Compound  Space group  Functional  Result
As2Ca  Pnma  DFT-r2SCAN  interband imaginary permittivity ε″ at 3 eV 16; interband imaginary permittivity ε″ at 5 eV 11
Cr5S8Tl  C2/m  DFT-r2SCAN  hydrostatic pressure coefficient of the energy gap -30.4 meV/GPa; calculated volumetric deformation potential of the energy gap 1.87 eV; calculated slope of the minimum direct gap vs. ln(V/V0) 1.71 eV; d ln μ/d ln V of the magnetic moment μ 0.32; incompressibility K 61.5 GPa
MgSnF6  Fm-3m  DFT-r2SCAN  electron effective mass m* 0.64 mₑ
CoLuO2  R-3m  r2SCAN+U  m*_DOS (electrons) 1.4 mₑ; effective density of states in the conduction band at 300 K 4.1e+19 cm⁻³; splitting between the lowest CB and the next like-spin CB 0.35 eV; hole effective mass 1.0 mₑ; density of states effective mass of holes 3.3 mₑ; valence band effective density of states Nv at 300 K 1.5e+20 cm⁻³
ScMn6Sn2Ge4  P6/mmm  DFT-r2SCAN  density of states at the Fermi level with spin-orbit coupling 0.33 per eV per atom
Cl6MgRb2Sn  Fm-3m  r2SCAN+rVV10 shifted to the HSE06 gap  n∞ 1.81; optical dielectric constant 3.27; 589 nm refractive index 1.86; νd 21; energy at which direct absorption first reaches 1 per micrometre 4.22 eV; calculated blueshift of the absorption onset from the bandgap 0.36 eV
AgAu2Sr2  Immm  DFT-r2SCAN  hyperbolic window width 0.00 eV; average interband dielectric loss factor ε″ over the 800–2500 nm band 30
Ti6GaSb2  P-62m  DFT-r2SCAN  DOS(EF) 0.47 per eV per atom
Cu4GaPt5  P4/mmm  DFT-r2SCAN  n(Pt 5d) per atom summed over filled states 9.1; occupied Pt 5d band centre relative to EF -3.23 eV; n(Cu 3d) per atom summed over filled states 9.7; occupied Cu 3d band centre relative to EF -2.32 eV; n(Ga 4s) per atom summed over filled states 1.0; occupied Ga 4s band centre relative to EF -8.30 eV
Pd4Sn12Sr  Im-3  DFT-r2SCAN  density of states at the Fermi level with spin-orbit coupling 0.44 per eV per atom
calcium magnesium orthosilicate (CaMgSiO4)  Pnma  r2SCAN with spin–orbit coupling  r2SCAN Eg w/ SOC 5.68 eV
ordered CdTe0.2S0.8  R3m  r2SCAN+rVV10  n(S 3p) per atom summed over filled states 5.2; occupied S 3p band centre relative to the VBM -3.32 eV